Computed values

Formula & Symmetry & System & Functional & Remark & Result \\
\hline
cristobalite-type PNO & I212121 & under uniaxial strain of -0.8% in the [100] direction & PBEsol & - & softest optical mode frequency at q = 0 (negative if unstable) 218.2 1/cm; direction-averaged optical dielectric constant 3.245; orientationally averaged refractive index in the long-wavelength limit 1.802 \\
HgCaBr2 & R-3m & - & WC & - & volume 36 Å^3/atom \\
Zn2P & C2/m & - & PBEsol & doubtful & a-axis length 5.442 Å \\
ZnV2Zr3 & P4/mmm & lattice fixed to that of Zr3Ti2Zn & LDA (VWN) & - & density of states within about 0.2 eV of the Fermi energy 1.727 states/eV per atom \\
HgYCsSe3 & Cmcm & - & PBEsol & without LO-TO splitting & top zone-centre optical mode 202 1/cm \\
AgTlS & P-6m2 & - & r²SCAN & - & ρ 7.796 g/cm3; average nearest-neighbour interatomic distance 2.793 Å; a-axis length 4.341 Å; cell length c 4.493 Å; Tl-site bond length averaged over the 12 nearest neighbours 3.366 Å \\
SnGa2Sr3Si & Imm2 & - & PBEsol & - & volume 28 Å^3/atom \\
Ga4Ba2Te5Se3 & Pm & - & r²SCAN & - & ΔEf -1.1 eV atom⁻¹ \\
Sc3Ba3Ge2SbO14 & P321 & - & SevenNet-l3i5+D3(BJ) (machine-learned potential) & - & ΔEf -2.7 eV atom⁻¹ \\
iron monosilicide (FeSi) & Pm-3m & ε_biax = +2% in the (111) plane, all other strains zero & PBEsol & - & softest optical mode frequency at q = 0 (negative if unstable) 276.9 1/cm \\
AuCoSr2C & P4/mmm & - & LDA & - & density of states within about 0.2 eV of the Fermi energy 0.440 states/eV per atom \\
rock-salt CaTe & Fm-3m & -3.6% biaxial strain in the (001) plane, other dimensions held & PBEsol+D3(BJ) & - & E_strained − E_unstrained 34.80 meV atom⁻¹; ⟨σ∥⟩ (tension positive) -5.587 GPa \\
Zn4CaSe5 & I-4m2 & - & SCAN & - & theoretical minimum direct energy gap 1.825 eV \\
MoW2Nb2Ta & Cmmm & - & r²SCAN & - & a-axis length 3.219 Å; unit-cell edge length b 4.597 Å; cell length c 13.57 Å; ρ 13.74 g/cm3; average nearest-neighbour interatomic distance 2.770 Å \\
Rb2K2AuICl2 & P2/m & - & r²SCAN & - & volume 39 Å^3/atom \\
CaAuHg3 & I4mm & on the lattice of CaAuZn3 & r2SCAN+D3(BJ)-ATM & - & density of states within about 0.2 eV of the Fermi energy 0.379 states/eV per atom \\
YIn3Sc2N6 & C2/m & - & vdW-DF-cx & doubtful: it includes the strain energy of another functional's geometry & ΔEf -1.0 eV atom⁻¹ \\
SnSTe & C2/m & +0.8% biaxial strain parallel to (100) & rev-vdW-DF2 & - & volume 30 Å^3/atom \\
TiCrAs2 & P-3m1 & - & PBEsol & - & net magnetization 0.0 μB/atom \\
IrC2 & Immm & - & MS-B86bl & - & ΔEf 1.1 eV atom⁻¹ \\
Sn3Si7 & I-4m2 & - & HSE06 & - & softest optical mode frequency at q = 0 (negative if unstable) 39.68 1/cm \\
In2Ni3Se2 & R-3m & ε_biax = -2.25% in the (11-20) plane, all other strains zero & optB88-vdW & - & density of states within about 0.2 eV of the Fermi energy 0.522 states/eV per atom \\
Zn4ZrY & F-43m & lattice fixed to that of YZrAl4 & HSE06 & - & density of states within about 0.2 eV of the Fermi energy 1.001 states/eV per atom \\
AlZn2SrSi & Imm2 & lattice fixed to that of CaZn2AlSi & r2SCAN+rVV10 & - & density of states within about 0.2 eV of the Fermi energy 0.194 states/eV per atom \\